DFT results

K₂Si₄O₉ in No. 113 / r2SCAN+rVV10 / Wulff-shape surface energy Σγ_hkl A_hkl/ΣA_hkl: 0.22 J m-2 / Wulff area ratio A_{hkl}/A_total for the dominant form: 94 % / flatness of the crystal's equilibrium form: 1
KNi₄Sc₁₆Ge₄Te₁₆ in No. 187 / r2SCAN+rVV10 / Wulff-shape surface energy Σγ_hkl A_hkl/ΣA_hkl: 0.37 J m-2 / Wulff area ratio A_{hkl}/A_total for the dominant form: 74 % / flatness of the crystal's equilibrium form: 5.19 / elongation of the equilibrium morphology: 1 / sphericity of the equilibrium crystal shape: 0.61 / energy of formation for a particle 5 nanometres in size: -1.126 eV/atom
Hg₄Zr₁₁N₁₀ in No. 164 / PBEsol / Wulff-shape surface energy Σγ_hkl A_hkl/ΣA_hkl: 1.19 J m-2 / Wulff area ratio A_{hkl}/A_total for the dominant form: 58 % / flatness of the crystal's equilibrium form: 2.61 / elongation of the equilibrium morphology: 1 / energy of formation for a particle 5 nanometres in size: -1.413 eV/atom
Hf₂CN in No. 227 / r²SCAN / Wulff-shape surface energy Σγ_hkl A_hkl/ΣA_hkl: 1.77 J m-2 / flatness of the crystal's equilibrium form: 1 / elongation of the equilibrium morphology: 1 / energy of formation for a particle 5 nanometres in size: -1.362 eV/atom
Hf₂Nb₄Ge₆Sb₅Te in No. 99 / r²SCAN / Wulff-shape surface energy Σγ_hkl A_hkl/ΣA_hkl: 0.62 J m-2 / Wulff area ratio A_{hkl}/A_total for the dominant form: 66 % / flatness of the crystal's equilibrium form: 4.13 / elongation of the equilibrium morphology: 1 / sphericity of the equilibrium crystal shape: 0.67 / energy of formation for a particle 5 nanometres in size: -0.299 eV/atom
KSrHfTaN₄ in No. 129 / r²SCAN / Wulff-shape surface energy Σγ_hkl A_hkl/ΣA_hkl: 0.51 J m-2 / Wulff area ratio A_{hkl}/A_total for the dominant form: 71 % / flatness of the crystal's equilibrium form: 4.76 / elongation of the equilibrium morphology: 1 / sphericity of the equilibrium crystal shape: 0.61 / energy of formation for a particle 5 nanometres in size: -1.214 eV/atom
La₆TaO₁₂ in No. 148 / r²SCAN / Wulff-shape surface energy Σγ_hkl A_hkl/ΣA_hkl: 0.66 J m-2 / Wulff area ratio A_{hkl}/A_total for the dominant form: 75 % / flatness of the crystal's equilibrium form: 1 / elongation of the equilibrium morphology: 1.11 / sphericity of the equilibrium crystal shape: 0.86 / energy of formation for a particle 5 nanometres in size: -3.434 eV/atom
Ti₃Sn₂O₈ in No. 55 / r²SCAN / Wulff-shape surface energy Σγ_hkl A_hkl/ΣA_hkl: 0.38 J m-2 / Wulff area ratio A_{hkl}/A_total for the dominant form: 45 % / flatness of the crystal's equilibrium form: 1.35 / elongation of the equilibrium morphology: 2 / sphericity of the equilibrium crystal shape: 0.84 / energy of formation for a particle 5 nanometres in size: -2.606 eV/atom